DFT results

HSEsol predicts that a Bi1 N1 Y2(100) slab (#129) (4.5 Å film) has a CBM depth below vacuum of 2.64 eV. r2SCAN+SOC gives a zinc substitutional on magnesium (Zn_Mg) (site 2 of 3) in Ba2 Ga3 In1 Mg4 (#115) (1 in 16) a substitution energy E_sub of 0.09 eV. r2SCAN+D3(BJ)-ATM gives a neutral Se-on-Te antisite in Sn2Se3Te (Pm) (24-atom cell, from the pure elements) an energy of formation of -0.56 eV. PET-MAD-S 1.6 (machine-learned potential) predicts that a substitutional zirconium dopant (Zr_Au) in body-centered cubic Au (1 in 32) has a substitution energy E_sub of -2.00 eV. r2SCAN+rVV10 predicts that a Ni2 Sn1 Zr2(100) slab (#136) (7.0 Å film) has a mean density of states in a window of roughly ±0.2 eV centred on EF of 0.794 states/eV per atom. optB86b-vdW predicts that Ru1 Zn4 (#87) has a mean density of states in a window of roughly ±0.4 eV centred on EF of 0.384 states/eV per atom. hybrid DFT (HSE06) gives a Ga1 Ni2 Y1(11-20) slab (#166) (12.3 Å film) a calculated band gap of 0.00 eV. BLYP gives a Co1 Y2 Zn1(110) slab (#123) (9.6 Å film) a work function of 2.34 eV. hybrid DFT (HSE06) predicts that a film with its surfaces parallel to the (100) planes of Ir1 O3 Sr2 (about 7 Å thick (on the ordered crystal's own axes), with Cu for the outermost Ir) (remark: doubtful) has a degree of spin polarisation around EF of 14.79 % and a max. atomic spin moment ms of 0.520 μ_B. hybrid DFT (HSE06) gives a film with its surfaces parallel to the (10-11) planes of Ga1 In2 Sr4 (about 14 Å thick (on the ordered crystal's own axes), with Ba for the outermost Sr) a mean density of states in a window of roughly ±0.2 eV centred on EF of 0.790 states/eV per atom. DFT (r2SCAN) predicts that an Ag2 Rh1 Zn5(100) slab (#139) (5.9 Å film) has a calculated band gap of 0.00 eV. DFT (PBEsol) predicts that a phosphorus substitutional on oxygen (P_O) (site 5 of 5) in H2 O10 U3 (#2) (1 in 20) has a length of lattice vector a of 5.686 Å, a cell length b of 5.989 Å, a c of 7.354 Å, an average distance from the dopant site to its nearest neighbor of 2.522 Å and an atomic volume change ΔΩ/Ω0 of 4.907 %. DFT (r2SCAN) gives a neutral Sr vacancy in Sr2TlSbO6 (R-3) (30-atom cell) a mean outward relaxation of the nearest neighbours around the defect of 0.078 Å and a maximum displacement of a host atom from its unrelaxed position of 0.207 Å. HSEsol gives a Ni1 Sb1 Te1(001) slab (#198) (12.5 Å film) a work function of 4.79 eV. DFT (PBEsol) predicts that an ordered Ge0.25Si0.75(001) slab (#59) (10.9 Å film, hydrogen-capped) has an ionization energy of 4.87 eV. DFT (PBEsol) gives a tantalum substitutional on zirconium (Ta_Zr) (12-fold site) in Te4 Zr5 (#87) (6.67% Ta) a mean density of states in a window of roughly ±0.4 eV centred on EF of 0.582 states/eV per atom. hybrid DFT (HSE06) gives SrIrGaO6 (P312) a mean density of states in a window of roughly ±0.4 eV centred on EF of 0.079 states/eV per atom. PET-OMAD-S (machine-learned potential) gives Mo1 Pd3 Pt3 (#176) a bulk modulus B0 of 246 GPa. PBEsol+DMFT predicts that Fe4 Ga1 Ti3 (#123) has a maximum PM-phase persistent d-shell moment of 0.241 μ_B, a highest instantaneous on-site magnetic moment of the d electrons of 1.702 μ_B and a quasiparticle mass enhancement of 1.337. r2SCAN+rVV10 predicts that an isolated sheet of S1 Se1 Ta1 (#160) (1 layer) (remark: doubtful: it includes the strain energy of another functional's geometry) has an E_form of -1.01 eV/atom. DFT (PBEsol) gives the (010) surface of La6PtSe5 (C2/m) (19.1 Å film) a mean density of states in a window of roughly ±0.2 eV centred on EF of 0.720 states/eV per atom. vdW-DF-cx gives a rhenium substitutional on zirconium (Re_Zr) (3-fold site) in hexagonal ZrO (1 in 18) (remark: doubtful: it includes the strain energy of another functional's geometry) a substitution energy E_sub of 5.64 eV. DFT (r2SCAN) gives Hg10SSeTe8 (P1) a length of lattice vector a of 4.577 Å, a cell length b of 7.936 Å and a c of 18.85 Å. DFT (r2SCAN) predicts that a neutral tin monovacancy (V_Sn) (site 1 of 3) in ordered Sn0.25Si0.75 (#156) (36-atom cell) has a mean density of states in a window of roughly ±0.4 eV centred on EF of 0.193 states/eV per atom.